[r2SCAN] SrGeF₆ [R3̄]: bulk/shear modulus ratio = 1.05, longitudinal speed of sound = 2.64 km/s, transverse wave speed c_T = 1.71 km/s, average elastic wave velocity v_m = 1.87 km/s, T_D = 226 K, minimum phonon thermal conductivity = 0.55 W m⁻¹ K⁻¹